{"formula": "La3NpO4Cl4", "sg": "P4mm", "xc": "r²SCAN", "hole mass (in the ab plane) [m_e]": 3.0}
{"formula": "Tl3Y2PuTe6", "sg": "C2/m", "xc": "r²SCAN+rVV10", "hole mass (at 3° from the normal to the ab plane) [m_e]": 0.31, "hole mass (along b) [m_e]": 0.53, "hole mass (at 3° from a) [m_e]": 0.55}
{"formula": "AlPO4", "sg": "P-1", "xc": "r²SCAN", "hole mass (at 2° from a) [m_e]": 5.9, "hole mass (at 18° from b) [m_e]": 27, "hole mass (at 17° from the normal to the ab plane) [m_e]": 49}
{"formula": "PuF4 (plutonium tetrafluoride)", "sg": "Fmmm", "xc": "r²SCAN+rVV10", "hole mass (along b) [m_e]": 3.0, "hole mass (along c) [m_e]": 39}
{"formula": "K6AuBr5", "sg": "C2/m", "xc": "r²SCAN+rVV10", "hole mass (at 4° from [101]) [m_e]": 8.0, "hole mass (at 4° from [10−1]) [m_e]": 19, "hole mass (along b) [m_e]": 19}
{"formula": "KBi2SbO6", "sg": "R3", "xc": "r²SCAN", "hole mass (in the ab plane) [m_e]": 3.6, "hole mass (along c) [m_e]": 2.5}
{"formula": "AgCdAsO4", "sg": "Fdd2", "xc": "r²SCAN", "hole mass (along b) [m_e]": 2.1, "hole mass (along a) [m_e]": 5.8, "hole mass (along c) [m_e]": 17}
{"formula": "NaCdZn2F7", "sg": "Imma", "xc": "r²SCAN", "hole mass (along b) [m_e]": 1.1, "hole mass (along c) [m_e]": 4.8, "hole mass (along a) [m_e]": 7.3}
{"formula": "RbBa2LaTe4", "sg": "P2/m", "xc": "r²SCAN+rVV10", "hole mass (along b) [m_e]": 0.56, "hole mass (at 11° from [101]) [m_e]": 0.82, "hole mass (at 9° from [10−1]) [m_e]": 1.6}
{"formula": "C7H6FNS", "sg": "P-1", "xc": "r²SCAN+rVV10", "hole mass (at 6° from a) [m_e]": 0.95, "hole mass (at 6° from b) [m_e]": 2.1}
{"formula": "Cs3Rb4NaBr8", "sg": "R-3m", "xc": "r²SCAN+rVV10", "hole mass (in the ab plane) [m_e]": 3.7, "hole mass (along c) [m_e]": 3.8}
{"formula": "LuPuO4", "sg": "P4/mmm", "xc": "r²SCAN", "hole mass (in the ab plane) [m_e]": 0.76, "hole mass (along c) [m_e]": 3.2}
{"formula": "In2SnO5", "sg": "Pnma", "xc": "r²SCAN", "hole mass (along a) [m_e]": 4.6, "hole mass (along b) [m_e]": 4.6, "hole mass (along c) [m_e]": 7.1}
{"formula": "Co2P2O7 (cobalt pyrophosphate)", "sg": "P-1", "xc": "r²SCAN+U", "hole mass (at 27° from b) [m_e]": 5.4, "hole mass (at 37° from the normal to the bc plane) [m_e]": 7.4, "hole mass (at 47° from a) [m_e]": 16}
{"formula": "PbUO4 (lead uranate)", "sg": "C2/c", "xc": "r²SCAN", "hole mass (at 4° from the normal to the bc plane) [m_e]": 1.2, "hole mass (along b) [m_e]": 1.4, "hole mass (at 4° from c) [m_e]": 4.7}
{"formula": "K2AmTe3O12", "sg": "R-3m", "xc": "r²SCAN", "hole mass (in the ab plane) [m_e]": 14, "hole mass (along c) [m_e]": 7.7}